RPBE//r2SCAN+rVV10 gives the etch step (*Ge)2GeF2 + HCl(g) → (*Ge)GeClF2 + *GeH (HCl breaking the Ge-Ge back bond; once the site has reacted with 1 F2) on Ge(100)-(2×1):F with one F per dimer atom (lateral cell size: 1.28 nm²) (remark: not checked against measurements) an adsorption energy before reaction (negative if bound) of 0.29 eV and a reaction energy (from the separated reactants to the product) of 0.49 eV.
GGA-PBEsol gives Pd adatom at a close-packed Nb(110) step a distance to the nearest Nb atom (at the step's foot) of 2.54 Å, a Bader charge (at the step's foot) of -0.85 e and a magnitude of its Hirshfeld spin moment (at the step's foot) of 0.00 μB.